Simulation summary

α-quartz silica, Ir_Si, charge -3, spin 1, about C1 symmetry, nucleus: O with 2 Si at 1.58 to 1.68 Å, 3.23 Å from the atom with the most spin
functional: PBEsol on HSE06 geometries
remark: the ground state is unsure
isotropic hyperfine parameter a for ¹⁷O: -8.76 MHz
¹⁷O axial hyperfine parameter b with A∥ = a + 2b: -1.23 MHz
¹⁷O quadrupole coupling constant: -4.99 MHz
atomic spin population (Voronoi partitioning): 0.023 electrons

monoclinic hafnia (P21/c), C_O, charge -1, spin 1/2, on the O site with 4 Hf at a mean 2.20 Å, about C1 symmetry, nucleus: O with 4 Hf at 2.13 to 2.27 Å, 2.66 Å from the atom with the most spin
functional: r²SCAN on HSE06 geometries
remark: this charge is never the stable one; in a test radical the isotropic part was over 25% off the all-electron value
isotropic hyperfine parameter a for ¹⁷O: -8.90 MHz
¹⁷O axial hyperfine parameter b with A∥ = a + 2b: -4.50 MHz